{"formula": "Sr3In11", "sg": "Immm", "xc": "DFT-r2SCAN", "interband contribution to ε_2 at 3 eV": 13, "interband contribution to ε_2 at 5 eV": 3.2}
{"formula": "tetragonal Sr2NiIr3As4", "sg": "#115", "xc": "DFT-r2SCAN", "interband contribution to ε_2 at 3 eV": 7.6, "interband contribution to ε_2 at 5 eV": 6.8}
{"formula": "monoclinic Sc6P2O", "sg": "#14", "xc": "DFT-r2SCAN", "interband contribution to ε_2 at 0.5 eV": 44, "interband contribution to ε_2 at 0.75 eV": 32, "interband contribution to ε_2 at 1 eV": 27, "interband contribution to ε_2 at 1.25 eV": 20, "interband contribution to ε_2 at 1.5 eV": 19, "interband contribution to ε_2 at 2 eV": 11}
{"formula": "tetragonal Ca2CoAuN", "sg": "#123", "xc": "DFT-r2SCAN", "interband contribution to ε_2 at 0.5 eV": 31, "interband contribution to ε_2 at 0.75 eV": 19, "interband contribution to ε_2 at 1 eV": 19, "interband contribution to ε_2 at 1.25 eV": 14, "interband contribution to ε_2 at 1.5 eV": 11, "interband contribution to ε_2 at 2 eV": 13}
{"formula": "monoclinic LiTi2O4", "sg": "#10", "xc": "r2SCAN+U", "interband contribution to ε_2 at 3 eV": 0.15, "interband contribution to ε_2 at 5 eV": 3.5}
{"formula": "rhombohedral Ti12Nb6Ir", "sg": "#148", "xc": "DFT-r2SCAN", "interband contribution to ε_2 at 3 eV": 18, "interband contribution to ε_2 at 5 eV": 9.5}
{"formula": "Sn4As3", "sg": "R-3m", "xc": "r2SCAN+rVV10", "interband contribution to ε_2 at 3 eV": 14, "interband contribution to ε_2 at 5 eV": 3.8}
{"formula": "tetragonal FeCo5", "sg": "#123", "xc": "DFT-r2SCAN", "interband contribution to ε_2 at 3 eV": 15, "interband contribution to ε_2 at 5 eV": 4.4}
{"formula": "La3AuN", "sg": "P4/mbm", "xc": "r2SCAN+rVV10", "interband contribution to ε_2 at 3 eV": 6.0, "interband contribution to ε_2 at 5 eV": 7.0}
{"formula": "rhombohedral Ba2RhCu", "sg": "#160", "xc": "r2SCAN+rVV10", "interband contribution to ε_2 at 3 eV": 7.4, "interband contribution to ε_2 at 5 eV": 3.0}
{"formula": "tetragonal Y4GeTe3", "sg": "#139", "xc": "r2SCAN+rVV10", "interband contribution to ε_2 at 3 eV": 6.7, "interband contribution to ε_2 at 5 eV": 8.7}
{"formula": "NdFe2Ge2", "sg": "I4/mmm", "xc": "DFT-r2SCAN", "interband contribution to ε_2 at 0.5 eV": 29, "interband contribution to ε_2 at 0.75 eV": 26, "interband contribution to ε_2 at 1 eV": 28, "interband contribution to ε_2 at 1.25 eV": 27, "interband contribution to ε_2 at 1.5 eV": 22, "interband contribution to ε_2 at 2 eV": 14}
{"formula": "Rh4PdGa3", "sg": "P4/mmm", "xc": "DFT-r2SCAN", "interband contribution to ε_2 at 0.5 eV": 64, "interband contribution to ε_2 at 0.75 eV": 35, "interband contribution to ε_2 at 1 eV": 31, "interband contribution to ε_2 at 1.25 eV": 32, "interband contribution to ε_2 at 1.5 eV": 30, "interband contribution to ε_2 at 2 eV": 22}
{"formula": "tetragonal Ba2MgGa3Al4", "sg": "#115", "xc": "DFT-r2SCAN", "interband contribution to ε_2 at 0.5 eV": 51, "interband contribution to ε_2 at 0.75 eV": 37, "interband contribution to ε_2 at 1 eV": 30, "interband contribution to ε_2 at 1.25 eV": 22, "interband contribution to ε_2 at 1.5 eV": 23, "interband contribution to ε_2 at 2 eV": 30}
{"formula": "monoclinic SrRhZn3", "sg": "#12", "xc": "DFT-r2SCAN", "interband contribution to ε_2 at 0.5 eV": 85, "interband contribution to ε_2 at 0.75 eV": 45, "interband contribution to ε_2 at 1 eV": 28, "interband contribution to ε_2 at 1.25 eV": 21, "interband contribution to ε_2 at 1.5 eV": 16, "interband contribution to ε_2 at 2 eV": 12}
{"formula": "orthorhombic PrAuAl", "sg": "#62", "xc": "DFT-r2SCAN", "interband contribution to ε_2 at 0.5 eV": 49, "interband contribution to ε_2 at 0.75 eV": 39, "interband contribution to ε_2 at 1 eV": 42, "interband contribution to ε_2 at 1.25 eV": 30, "interband contribution to ε_2 at 1.5 eV": 23, "interband contribution to ε_2 at 2 eV": 18}